DFT results

Crystal; Space group; Case; Functional; Remark; Result
C; Fd-3m; B on C's site next to O on C's site, charge -2, spin 1/2, about C1 symmetry, nucleus: C with 4 C at 1.47 to 1.55 Å, 1.47 Å from the atom with the most spin, the higher in isotropic coupling's size of 2 such; PBEsol on HSE06 geometries; -; "isotropic ¹³C hyperfine coupling a -15.6 MHz; axial ¹³C hyperfine coupling b (A∥ = a + 2b) 0.93 MHz; net spin on the atom (in its Voronoi cell) 0.003 electrons"
4H-SiC; P63mc; Pt on Si's site, 4H polytype, charge -1, spin 3/2, on the hexagonal site of Si, about C3v symmetry, nucleus: C with 3 Si at 1.84 Å and 1 Pt at 2.07 Å, 2.07 Å from the atom with the most spin, mean of 3 alike; r²SCAN on HSE06 geometries; in a test radical the isotropic part was over 25% off the all-electron value; "isotropic ¹³C hyperfine coupling a 13.9 MHz; axial ¹³C hyperfine coupling b (A∥ = a + 2b) 6.74 MHz"